Computed values

At the PW91 level, gadolinium aluminate (R-3c, #167) shows a net moment of 1.4 μB/atom.
At the PBE level, the (11-20) surface plane of ZrTaN₂ (P-6m2, #187) (4.6 Å thick film) shows a computed band gap of 0.0 eV.